DFT results

| compound | space group | system | theory | remark | result |
|---|---|---|---|---|---|
| δ-Al₃Ni₂ | - | Mg_Ni, site fraction 1/12 | DFT (r2SCAN) | - | electronic DOS in a window of about ±0.4 eV centered on the Fermi energy 0.251 states/eV per atom |
| MgPd₂Ga | Fm3̄m | neutral Pd_Mg, 32-atom supercell | LAK | - | electronic DOS in a window of about ±0.4 eV centered on the Fermi energy 0.378 states/eV per atom |
| Pd13In3 | Amm2 | Zn substituting for In (next to 1 In and 11 Pd), 1 in 6 | BEEF-vdW | - | electronic DOS in a window of about ±0.4 eV centered on the Fermi energy 0.842 states/eV per atom |
| Pt₂CuAl | P4/mmm | - | HISS | - | electronic DOS in a window of about ±0.4 eV centered on the Fermi energy 0.173 states/eV per atom |
| Ca₂Sc₂Sb₂P | I4/mmm | neutral V_Sc, 35-atom supercell | DFT (r2SCAN) | - | electronic DOS in a window of about ±0.4 eV centered on the Fermi energy 0.428 states/eV per atom |
| Sr2PdCuAs2 | P-6m2 | neutral Pd-on-Cu antisite, 24-atom cell | DFT (r2SCAN) | doubtful | electronic DOS in a window of about ±0.4 eV centered on the Fermi energy 0.376 states/eV per atom |
| triuranium octoxide | P3̄1m | - | AM05+U | doubtful | electronic DOS in a window of about ±0.4 eV centered on the Fermi energy 0.543 states/eV per atom; spin polarization near EF 99.97 % |
| Ta₂WMo | F4̄3m | - | hybrid DFT (HSE06) | - | electronic DOS in a window of about ±0.4 eV centered on the Fermi energy 0.624 states/eV per atom |
| YNi₃Cu₂ | P6/mmm | - | DFT (r2SCAN) | - | electronic DOS in a window of about ±0.4 eV centered on the Fermi energy 0.745 states/eV per atom |
| Mg₃Cd₃La₈Ge₂ | I4/mmm | - | DFT (r2SCAN) | - | electronic DOS in a window of about ±0.4 eV centered on the Fermi energy 0.889 states/eV per atom; ΔH_mix relative to Mg₃La₄Ge (P4/mmm) and Cd₃La₄Ge (P4/mmm) 4.620 meV atom⁻¹ |
| MgScGa | P6₃/mmc | - | DFT (r2SCAN) | - | electronic DOS in a window of about ±0.4 eV centered on the Fermi energy 0.292 states/eV per atom |
| Fe4Co8In3Ga | Pm-3m | - | DFT (r2SCAN) | - | electronic DOS in a window of about ±0.4 eV centered on the Fermi energy 0.619 states/eV per atom; spin polarization near EF -40.17 %; maximum local spin moment 3.079 Bohr magnetons; ΔH_mix relative to FeCo₂Ga (Fm3̄m) and FeCo₂In (Fm3̄m) 7.112 meV atom⁻¹ |
| NbWSi₂C₄ | P3m1 | N_C (next to 1 Si and 3 W), site fraction 1/16 | AM05 | - | electronic DOS in a window of about ±0.4 eV centered on the Fermi energy 0.347 states/eV per atom |
| Zr₂PdGe₂ | C2/m | Si_Ge (next to 1 Ge, 3 Pd and 5 Zr), site fraction 1/12 | DFT (PBEsol) | - | electronic DOS in a window of about ±0.4 eV centered on the Fermi energy 0.482 states/eV per atom |
| Hf₄ZrCN₄ | I4mm | - | optPBE-vdW | doubtful | electronic DOS in a window of about ±0.4 eV centered on the Fermi energy 0.265 states/eV per atom |
| CaAl₄ | I4/mmm | La_Ca, site fraction 1/9 | DFT (PBEsol) | - | electronic DOS in a window of about ±0.4 eV centered on the Fermi energy 0.383 states/eV per atom |